Simulation summary

Task: estimate the r²SCAN+rVV10 result for Cd5Te4S (R3m, rhombohedral).
Answer: V/N 33 A^3/atom

Task: estimate the r²SCAN result for Ga2ZnGe3Te2 (C2, monoclinic).
Answer: compression modulus 52 GPa

Task: estimate the r²SCAN result for Sc2Ga (P63/mmc) (no spin).
Answer: calculated band-gap energy 0.0 eV

Q: What does HSE give for TaLa2NaO6 (P21/c, monoclinic)?
A: The calculated band-gap energy is 5.7 eV.

Q: What does HSE give for MoNaN2 (Pbca, orthorhombic)?
A: The calculated band-gap energy is 0.0 eV.

Task: estimate the HSE result for GaI3O9 (P63, hexagonal).
Answer: formation enthalpy -0.5 eV atom⁻¹

Q: What does r²SCAN+rVV10 give for Cs4SCl2 (I41/amd, tetragonal)?
A: The total magnetic moment per atom is 0.0 Bohr magnetons per atom.

Q: What does r²SCAN give for C15 Zn2Zr (Fd-3m, cubic)?
A: The compression modulus is 113 GPa.